[r²SCAN] amorphous hafnium lanthanum aluminum oxide (La/(Hf+La+Al) = 0.34, Al/(Hf+La+Al) = 0.08) (remark: a learned potential made the glass): static relative permittivity = 20.3
[r²SCAN] amorphous SiAlON (37.1 at.% Si, 2.8 at.% Al, 23.4 at.% O and 36.7 at.% N) (remark: a learned potential made the glass): static relative permittivity = 7.43
[r²SCAN] amorphous In48Ga39Sn13 oxide (remark: a learned potential made the glass): static relative permittivity = 14.4
[r²SCAN] amorphous Zr81Hf14Si5 oxynitride with 20% N (remark: a learned potential made the glass): static relative permittivity = 24.3